monoclinic PbCdBr2I2 (space group C2/m), +2.25% shear strain between [010] and [001] by rVV10 (remark: without LO-TO splitting) -> highest zone-center phonon frequency 129 cm-1
orthorhombic Li4AgNI2 (space group Immm) by HSE06 (remark: without LO-TO splitting) -> highest zone-center phonon frequency 603 cm-1
SrMgSbH (space group P3m1) by MACE-MPA-0 (machine-learned potential) (remark: without LO-TO splitting) -> highest zone-center phonon frequency 890 cm-1
trigonal TiSi3C4 (space group P3m1), +1.6% uniaxial strain along [0001] by r2SCAN (remark: without LO-TO splitting) -> highest zone-center phonon frequency 851 cm-1
cubic FeGaSn intermetallic (space group F-43m) by HSEsol (remark: not the ground state; doubtful; without LO-TO splitting) -> highest zone-center phonon frequency 221 cm-1
tetragonal Ta2Zr2GeSi (space group P4mm), on the lattice of Ta2V2GeSi by r2SCAN (remark: without LO-TO splitting) -> highest zone-center phonon frequency 485 cm-1
cubic Ra2ZnSeO6 (space group Fm-3m) by PBEsol (remark: without LO-TO splitting) -> highest zone-center phonon frequency 564 cm-1
Ba2Pd3Ga (space group Pmm2) by PBEsol (remark: without LO-TO splitting) -> highest zone-center phonon frequency 211 cm-1
tetragonal B2PSb (space group P-4m2) by PBEsol (remark: without LO-TO splitting) -> highest zone-center phonon frequency 702 cm-1
rhombohedral calcium yttrium phosphide CaY2P (space group R-3m) by MACE-MPA-0 (machine-learned potential) (remark: without LO-TO splitting) -> highest zone-center phonon frequency 305 cm-1
tetragonal sodium rhenium oxide Na3ReO4 (space group I-42m) by r2SCAN+D3(BJ) (remark: without LO-TO splitting) -> highest zone-center phonon frequency 877 cm-1
orthorhombic ZrSi2C3 (space group Imm2), -3% uniaxial strain along [010] by PET-OMAD-S (machine-learned potential) (remark: without LO-TO splitting) -> highest zone-center phonon frequency 766 cm-1